Computed values

- C9H8Br2O (P21/c): r²SCAN+rVV10 shifted to the HSE06 gap refractive index at 589 nm (along b) 1.82, refractive index at 589 nm (nearly perpendicular to the ab plane) 1.84, refractive index at 589 nm (at 3° from a) 1.87
- orthorhombic Sr2AmO4 (Pbam): r²SCAN shifted to the HSE06 gap refractive index at 589 nm (along a) 1.94, refractive index at 589 nm (along b) 2.00, refractive index at 589 nm (along c) 2.00
- trigonal BaGeMoO6 (P312): r²SCAN shifted to the HSE06 gap refractive index at 589 nm (across c) 2.17, refractive index at 589 nm (along c) 2.07
- triclinic C16H18N2O (P-1): r²SCAN+rVV10 shifted to the HSE06 gap refractive index at 589 nm (at 41° from c) 1.61, refractive index at 589 nm (at 57° from b) 1.80, refractive index at 589 nm (at 35° from b) 1.88
- orthorhombic rubidium hydrogen selenate (P2_12_12_1): r²SCAN shifted to the HSE06 gap refractive index at 589 nm (along a) 1.60, refractive index at 589 nm (along b) 1.59, refractive index at 589 nm (along c) 1.61
- trigonal RbPbBiBr6 (P-31c): r²SCAN shifted to the HSE06 gap + spin-orbit coupling refractive index at 589 nm (across c) 2.22, refractive index at 589 nm (along c) 2.18
- orthorhombic Ba2HgSb2 (Cmc2_1): r²SCAN shifted to the HSE06 gap + spin-orbit coupling refractive index at 589 nm (along a) 4.50, refractive index at 589 nm (along b) 4.00, refractive index at 589 nm (along c) 4.21
- orthorhombic RbLiNd2Se4 (Cmcm): r²SCAN+rVV10 shifted to the HSE06 gap refractive index at 589 nm (along a) 2.64, refractive index at 589 nm (along b) 2.53, refractive index at 589 nm (along c) 2.56
- orthorhombic SrMgZn2F8 (Cmmm): r²SCAN shifted to the HSE06 gap refractive index at 589 nm (along a) 1.45, refractive index at 589 nm (along b) 1.45, refractive index at 589 nm (along c) 1.48
- monoclinic AgZnBr3 (C2/m): r²SCAN+rVV10 shifted to the HSE06 gap refractive index at 589 nm (at 5° from a) 1.97, refractive index at 589 nm (along b) 2.03, refractive index at 589 nm (nearly perpendicular to the ab plane) 2.05
- monoclinic Na2YPuO4 (P2/m): r²SCAN shifted to the HSE06 gap refractive index at 589 nm (nearly perpendicular to the bc plane) 1.83, refractive index at 589 nm (at 3° from c) 2.04, refractive index at 589 nm (along b) 2.11
- monoclinic RbNaOsCl6 (C2): r²SCAN+rVV10 shifted to the HSE06 gap refractive index at 589 nm (at 25° from a) 1.85, refractive index at 589 nm (along b) 1.90, refractive index at 589 nm (at 26° from c) 1.93
- rhombohedral CeMn2SnO6 (R3): r²SCAN+U shifted to the HSE06 gap refractive index at 589 nm (across c) 2.31, refractive index at 589 nm (along c) 2.24
- monoclinic RbErP2Se7 (C2): r²SCAN+rVV10 shifted to the HSE06 gap refractive index at 589 nm (along c) 2.51, refractive index at 589 nm (along b) 2.55, refractive index at 589 nm (perpendicular to the bc plane) 2.71
- tetragonal LaY(AsO4)2 (I-4): r²SCAN shifted to the HSE06 gap refractive index at 589 nm (across c) 1.90, refractive index at 589 nm (along c) 1.88
- BaSr2CdBr8 (P2/m): r²SCAN+rVV10 shifted to the HSE06 gap refractive index at 589 nm (at 24° from c) 1.81, refractive index at 589 nm (at 24° from a) 1.81, refractive index at 589 nm (along b) 1.84
- tetragonal Cs2KReO4 (I-4): r²SCAN shifted to the HSE06 gap refractive index at 589 nm (across c) 1.95, refractive index at 589 nm (along c) 1.89
- orthorhombic CaAl4Se7 (Pmn2_1): r²SCAN+rVV10 shifted to the HSE06 gap refractive index at 589 nm (along a) 2.42, refractive index at 589 nm (along b) 2.36, refractive index at 589 nm (along c) 2.38
- monoclinic Rb2Se2O7 (C2/c): r²SCAN shifted to the HSE06 gap refractive index at 589 nm (at 18° from c) 1.64, refractive index at 589 nm (at 22° from a) 1.65, refractive index at 589 nm (along b) 1.66
- monoclinic Li2Ag3OsO6 (C2/m): r²SCAN shifted to the HSE06 gap refractive index at 589 nm (perpendicular to the ab plane) 2.08, refractive index at 589 nm (along b) 2.79, refractive index at 589 nm (along a) 2.85
- triclinic C8H10ClNO3 (P-1): r²SCAN+rVV10 shifted to the HSE06 gap refractive index at 589 nm (perpendicular to the bc plane) 1.55, refractive index at 589 nm (at 28° from b) 1.83, refractive index at 589 nm (at 47° from c) 2.16
- monoclinic TlBiP2S6 (P2_1): r²SCAN shifted to the HSE06 gap refractive index at 589 nm (along b) 2.84, refractive index at 589 nm (at 15° from a) 2.84, refractive index at 589 nm (at 16° from c) 2.97
- triclinic C24H36N2O6 (P-1): r²SCAN+rVV10 shifted to the HSE06 gap refractive index at 589 nm (at 47° from b) 1.56, refractive index at 589 nm (at 43° from a) 1.81, refractive index at 589 nm (at 18° from c) 2.07
- CdTe (R-3m): r²SCAN+rVV10 shifted to the HSE06 gap refractive index at 589 nm (across c) 3.03, refractive index at 589 nm (along c) 2.96; vs measured: CdTe (F-43m): refractive index 2.69 (at 5000 nm); CdTe (zincblende, F-43m): refractive index 2.8 (300 K)